Computed values

BiAl53N54 (R3) by DFT (r2SCAN) → net moment 0.00 μB per atom